First-principles data

An O atom (bonded to 2 In and 1 Zn at 1.92 to 2.08 Å) in In-Ga-Zn oxide (amorphous, 2:2:1 metal atomic ratio) (quenched, defect-free, sample ID 4) was studied in r2SCAN meta-GGA (remark: such values missed their lab check; a learned potential made the glass), where its C_Q (e²qQ/h) of ¹⁷O equals 4.73 MHz and its quadrupole asymmetry parameter η equals 0.75.